Computed values

bare W(110) surface, reaction MoCl5 → MoCl4* + Cl* at a full inhibitor layer of butyltrihydroxysilane (bound by Si(nBu)(OH)3 → SiC4H11O3* + ½ H2; 5.4 per nm²), 1.48 nm² cell, gas at 10 Pa
functional: transition-state theory on optB88-vdW//r²SCAN+rVV10
remark: not checked against measurements; each molecule is taken to wait as the bound ion; from a constrained structure, not a true saddle; the adsorbed precursor is ionized, so this holds only at about one per cell; the inhibitors move aside, over an unknown barrier; with estimated vibrations
log10(k/s⁻¹) from the adsorbed state at 400 °C: -32.3